DFT results

Q: What does hybrid DFT (HSE06) give for a Ge atom (bonded to 3 Si at 2.40 to 2.54 Å; 2.1 Å from the defect's centre; 2.1 Å into the Si0.5Ge0.5 from the interface) at a Si vacancy (charge 0; 0.7 Å into the Si0.5Ge0.5 from the interface) in a stack of pseudomorphic Si0.5Ge0.5 on Si(001) (remark: one small model of the interface)?
A: The intrinsic-atomic-orbital (IAO) charge of Ge (ground state) is -0.08 e.

Q: What does hybrid DFT (HSE06) give for a Ge atom (bonded to 1 O at 1.79 Å and 3 Ge at 2.47 to 2.51 Å; 1.5 Å from the defect's centre; 0.9 Å into the amorphous GeO2 from the interface) at an O vacancy (charge 0; 1.5 Å into the amorphous GeO2 from the interface) in a stack of GeO2 on Ge(001) (remark: one small model of the interface)?
A: The intrinsic-atomic-orbital (IAO) charge of Ge (ground state) is 0.46 e.